Calculated properties

| crystal | case | method | remark | lowest harmonic frequency in the band [cm⁻¹] | harmonic wavenumber of the highest mode in the band [cm⁻¹] |
|---|---|---|---|---|---|
| Si(100)-(2×1), with one OH and one H on each dimer, and every OH on the same side of the row | band of the bend of SiH bonded to three Si (2 modes per cell) at the reacting site before the step O-H* + HfCl4 → O-HfCl3* + HCl, 1.2 nm² cell | r2SCAN+rVV10 | - | 601 | 621 |
| α-cristobalite SiO2(101) slab bearing 4.9 single silanols (≡Si-OH) per square nanometer of surface | band of the O-H stretch of weakly hydrogen-bonded OH bonded to Si (2 modes per cell) at the reacting site after the step O-H* + SiPh(OMe)3 → O-SiPh(OMe)2* + MeOH, 1.6 nm² cell | r2SCAN+rVV10 | such values missed their lab check in r2SCAN+rVV10; the product may have lower forms | 3731 | 3743 |